DFT results

r2SCAN+rVV10 predicts that amorphous B0.6Si0.4Ox (remark: a learned potential made the glass) has a gravimetric density of 2.012 g/cc, a Young's modulus of 32.5 GPa, an average coordination number of the cations of 3.39, an average bond length of 1.485 Å and a formation energy relative to the pure elements of -2.71 eV/atom.
r2SCAN+rVV10 predicts that amorphous silicon oxynitride (SiO0.687N0.875) (remark: a learned potential made the glass) has a gravimetric density of 2.869 g/cc, a Young's modulus of 189 GPa, an average coordination number of the cations of 4.00, an average bond length of 1.701 Å and a formation energy relative to the pure elements of -1.78 eV/atom.
r2SCAN+rVV10 gives amorphous aluminum hafnium silicon zirconium oxynitride (Al0.48Hf0.42Si0.05Zr0.05O1.012N0.499) (remark: a learned potential made the glass) a gravimetric density of 6.412 g/cc, a Young's modulus of 155 GPa, an average coordination number of the cations of 5.00, an average bond length of 1.982 Å and a formation energy relative to the pure elements of -2.74 eV/atom.
DFT (r2SCAN) gives amorphous Fe–B–P (56 at.% Fe, 22 at.% B and 22 at.% P) (remark: a learned potential made the glass) a gravimetric density of 6.323 g/cc, an average coordination number of 10.5, an average bond length of 2.385 Å and a formation energy relative to the pure elements of -0.0543 eV/atom.
r2SCAN+rVV10 predicts that amorphous Sn36In35Zn29 oxide (remark: a learned potential made the glass) has a gravimetric density of 6.571 g/cc, a Young's modulus of 112 GPa, an average coordination number of the cations of 5.47, an average bond length of 2.097 Å and a formation energy relative to the pure elements of -1.72 eV/atom.
r2SCAN+rVV10 predicts that amorphous Hf0.62Si0.2Al0.18Ox (remark: a learned potential made the glass) has a gravimetric density of 7.089 g/cc, a Young's modulus of 133 GPa, an average coordination number of the cations of 5.59, an average bond length of 1.995 Å and a formation energy relative to the pure elements of -3.47 eV/atom.
r2SCAN+rVV10 predicts that amorphous Ge8Te75Se17 (remark: a learned potential made the glass) has a gravimetric density of 5.424 g/cc, a Young's modulus of 17.7 GPa, an average coordination number of 2.36, an average bond length of 2.719 Å and a formation energy relative to the pure elements of 0.0662 eV/atom.
r2SCAN+rVV10 predicts that amorphous zirconium strontium lanthanum oxynitride (Zr0.52Sr0.33La0.15O0.748N0.564) (remark: a learned potential made the glass) has a gravimetric density of 5.163 g/cc, a Young's modulus of 87.7 GPa, an average coordination number of the cations of 5.62, an average bond length of 2.353 Å and a formation energy relative to the pure elements of -2.60 eV/atom.
r2SCAN+rVV10 predicts that amorphous Hf0.58Ti0.25Y0.17Ox (remark: a learned potential made the glass) has a gravimetric density of 7.444 g/cc, a Young's modulus of 133 GPa, an average coordination number of the cations of 6.22, an average bond length of 2.107 Å and a formation energy relative to the pure elements of -3.67 eV/atom.
r2SCAN+rVV10 predicts that amorphous HfTiAlOx (Hf:Ti:Al = 86:9:5) (remark: a learned potential made the glass) has a gravimetric density of 8.936 g/cc, a Young's modulus of 153 GPa, an average coordination number of the cations of 6.33, an average bond length of 2.085 Å and a formation energy relative to the pure elements of -3.68 eV/atom.
r2SCAN+rVV10 gives amorphous hafnium aluminum zirconium oxynitride (Hf0.36Al0.35Zr0.29O0.951N0.583) (remark: a learned potential made the glass) a gravimetric density of 6.587 g/cc, a Young's modulus of 156 GPa, an average coordination number of the cations of 5.38, an average bond length of 2.059 Å and a formation energy relative to the pure elements of -2.73 eV/atom.
r2SCAN+rVV10 gives amorphous aluminum silicon boron oxynitride (Al0.8Si0.13B0.07O0.626N0.626) (remark: a learned potential made the glass) a gravimetric density of 3.094 g/cc, a Young's modulus of 202 GPa, an average coordination number of the cations of 4.16, an average bond length of 1.818 Å and a formation energy relative to the pure elements of -2.15 eV/atom.
r2SCAN+rVV10 predicts that amorphous Ti0.56Zr0.35Al0.09Ox (remark: a learned potential made the glass) has a gravimetric density of 4.466 g/cc, a Young's modulus of 132 GPa, an average coordination number of the cations of 5.89, an average bond length of 2.008 Å and a formation energy relative to the pure elements of -3.42 eV/atom.
r2SCAN+rVV10 predicts that amorphous Hf62Zr28Si10 oxide (remark: a learned potential made the glass) has a gravimetric density of 7.622 g/cc, a Young's modulus of 130 GPa, an average coordination number of the cations of 6.21, an average bond length of 2.081 Å and a formation energy relative to the pure elements of -3.62 eV/atom.
r2SCAN+rVV10 predicts that amorphous In–Ge–Te (14 at.% In, 50 at.% Ge and 36 at.% Te) (remark: a learned potential made the glass) has a gravimetric density of 5.610 g/cc, a Young's modulus of 40.3 GPa, an average coordination number of 3.45, an average bond length of 2.679 Å and a formation energy relative to the pure elements of 0.000212 eV/atom.
r2SCAN+rVV10 gives amorphous Ge–Sb–Se (31 at.% Ge, 24 at.% Sb and 45 at.% Se) (remark: a learned potential made the glass) a gravimetric density of 5.041 g/cc, a Young's modulus of 26.3 GPa, an average coordination number of 2.91, an average bond length of 2.570 Å and a formation energy relative to the pure elements of -0.0950 eV/atom.